First-principles data

* cubic Co4InSe8 (cobalt indium selenide) in #216, neutral V_{Co}, 26-atom supercell, referenced to the pure elements: r2SCAN formation energy 2.48 eV
* monoclinic Sc-Cu-Ga compound Sc2CuGa2 in #12, neutral V_{Cu}, 30-atom supercell, referenced to the pure elements: LDA (remark: doubtful: it includes the strain energy of another functional's geometry) formation energy 1.61 eV
* hexagonal WSe2 (tungsten selenide) in #187, neutral V_{W} (site 2 of 3), Se-rich case, periodic cell with 36 atoms: PBEsol (remark: doubtful: it includes the strain energy of another functional's geometry) formation energy 3.23 eV
* rhombohedral Zr3N2 (zirconium nitride) in #167, neutral N_{i}, N-rich case, periodic cell with 30 atoms: PET-MAD-S 1.6 (machine-learned potential) formation energy -3.26 eV
* Y2Sc4AlN7 in R-3m, neutral Li interstitial, 42-atom cell, from the pure elements: r2SCAN+SOC formation energy 2.05 eV
* tetragonal La-Ag-Sn compound La5AgSn2 in #139, neutral La_{Sn}, 32-atom supercell, referenced to the pure elements: PET-MAD-S 1.6 (machine-learned potential) formation energy 2.18 eV
* Ir2CuZn in P4mm, neutral Cu vacancy, 32-atom cell, from the pure elements: PBEsol formation energy 1.20 eV
* orthorhombic W-Mo compound W2Mo in #65, neutral V_{Mo}, W-rich case, periodic cell with 24 atoms: r2SCAN formation energy 3.75 eV
* monoclinic CdHgZn2Se4 (cadmium mercury zinc selenide) in #6, neutral V_{Se} (next to 2 Cd, 1 Hg and 1 Zn), 32-atom supercell, referenced to the pure elements: HSE06 (remark: doubtful: it includes the strain energy of another functional's geometry) formation energy 1.69 eV
* rhombohedral Y-Pd compound Y3Pd2 in #148, neutral H_{i}, Y-rich case, periodic cell with 30 atoms: MS-PBEl (remark: doubtful: it includes the strain energy of another functional's geometry) formation energy -0.79 eV
* trigonal Hf-Ni-Cu-Al compound Hf2Ni3CuAl2 in #156, neutral V_{Al} (next to 6 Ni), 32-atom supercell, referenced to the pure elements: HSE06 (remark: doubtful: it includes the strain energy of another functional's geometry) formation energy 3.60 eV
* r-BN, neutral He_{i}, B-rich case, periodic cell with 50 atoms: rVV10 formation energy 1.04 eV
* LaCoO3 in R-3c, neutral La vacancy, 40-atom cell, from the pure elements: r2SCAN+rVV10 (remark: doubtful: it includes the strain energy of another functional's geometry) formation energy 11.18 eV
* orthorhombic ScPoBr in #59, neutral Po_{Br}, 24-atom supercell, referenced to the pure elements: rVV10 formation energy 2.53 eV
* TaTe2H in R3m, neutral H interstitial, 28-atom cell, from the pure elements: r2SCAN+rVV10 (remark: doubtful: it includes the strain energy of another functional's geometry) formation energy 1.97 eV
* monoclinic Ca-Mg-Au-Ga compound Ca2Mg3Au2Ga in #8, neutral V_{Au} (next to 3 Ca, 1 Ga and 5 Mg), 48-atom supercell, referenced to the pure elements: vdW-DF-cx (remark: doubtful: it includes the strain energy of another functional's geometry) formation energy 2.08 eV
* tetragonal Sr-Ag compound SrAg4 in #139, neutral V_{Ag} (8-fold site), Ag-rich case, periodic cell with 25 atoms: MS1 (remark: doubtful: it includes the strain energy of another functional's geometry) formation energy 0.47 eV
* cubic Ru-Pt-Zn-Al compound RuPtZnAl in #216, neutral Zn_{Ru}, 32-atom supercell, referenced to the pure elements: SevenNet-0 (machine-learned potential) formation energy 0.05 eV
* ZrNbCGe in P-3m1, neutral Ge-on-Nb antisite, 32-atom cell, from the pure elements: HSE06 (remark: doubtful: it includes the strain energy of another functional's geometry) formation energy 4.79 eV
* TiNbGa6 in P4/mmm, neutral Ti-on-Ga antisite (next to 8 Ga and 4 Ti), 32-atom cell, from the pure elements: r2SCAN formation energy 0.22 eV
* triclinic Ca-Mg-In compound Ca3Mg7In4 in #2, neutral Ca_{Mg} (next to 2 Ca, 3 In and 5 Mg), 28-atom supercell, referenced to the pure elements: HSE06 (remark: doubtful: it includes the strain energy of another functional's geometry) formation energy 0.36 eV
* monoclinic Hf2Zr5C3N4 in #8, neutral V_{Zr} (site 3 of 5), 42-atom supercell, referenced to the pure elements: r2SCAN formation energy 3.32 eV
* La2NbO5 in I4/m, neutral O vacancy (next to 1 Nb), 32-atom cell, from the pure elements: r2SCAN+D3(BJ) (remark: doubtful) formation energy 4.94 eV
* Fr2Tl3I5 in C2/m, neutral Tl vacancy (5-fold site), 30-atom cell, from the pure elements: r2SCAN+rVV10 formation energy 1.94 eV
* monoclinic Sc3Hf2ZrN6 (scandium hafnium zirconium nitride) in #12, neutral V_{N} (site 2 of 2), 36-atom supercell, referenced to the pure elements: r2SCAN formation energy 4.19 eV
* trigonal LiRuF6 (lithium ruthenium fluoride) in #149, neutral F_{i}, 24-atom supercell, referenced to the pure elements: HSE06 (remark: doubtful: it includes the strain energy of another functional's geometry) formation energy 1.82 eV
* tetragonal Mg-Zn-In compound Mg2ZnIn8 in #123, neutral O_{i}, 33-atom supercell, referenced to the pure elements: N12 (remark: doubtful: it includes the strain energy of another functional's geometry) formation energy -2.42 eV
* tetragonal Ru-Ir-Ni compound RuIr6Ni in #123, neutral V_{Ir} (next to 8 Ir and 4 Ni), 32-atom supercell, referenced to the pure elements: optPBE-vdW (remark: doubtful: it includes the strain energy of another functional's geometry) formation energy 1.87 eV
* cubic Ba2PtInO6 (barium platinum indium oxide) in #225, neutral B_{i}, 30-atom supercell, referenced to the pure elements: r2SCAN formation energy -0.96 eV
* monoclinic Li2MnTeO6 in #5, neutral Te_{Li} (6-fold site), 30-atom supercell, referenced to the pure elements: mBEEF (remark: doubtful: it includes the strain energy of another functional's geometry) formation energy 6.24 eV
* hexagonal LaHfGe3 (lanthanum hafnium germanide) in #194, neutral V_{La}, 30-atom supercell, referenced to the pure elements: PBEsol formation energy 5.08 eV
* hexagonal ordered Hf0.5Ti0.5N in #194, neutral Hf_{Ti}, 32-atom supercell, referenced to the pure elements: WC (remark: doubtful: it includes the strain energy of another functional's geometry) formation energy -0.15 eV